an O vacancy in amorphous InGaZnO4 of low density (5.24 g/cm³), 168-atom sample no. 3, Fermi level at the conduction band minimum, against ½O2 by DD-PBE0 (remark: a learned potential made the glass; not checked against measurements) → E_f at the most stable site (q = 0) 2.26 eV